rev-vdW-DF2 run on monoclinic InSbTe₃ (space group P2/m), 2D sheet, 1-layer slab (remark: doubtful: the k-mesh, or the interpolation on it, may be too coarse) finished: density of states N(E) averaged over approximately EF ± 0.2 eV = 0.489 states/eV per atom
WC run on MgNiSi (space group P4/nmm), (100) surface, 3.8 Å film finished: density of states N(E) averaged over approximately EF ± 0.2 eV = 0.687 states/eV per atom
DFT-PBEsol run on trigonal Mo₃RuCo₂Si₃(11-20) surface (space group P3m1), film 7.9 angstroms in thickness finished: density of states N(E) averaged over approximately EF ± 0.2 eV = 0.625 states/eV per atom
r2SCAN+SOC run on BaPd2Au (space group R-3m), (10-10) surface, 4.0 Å film finished: density of states N(E) averaged over approximately EF ± 0.2 eV = 0.442 states/eV per atom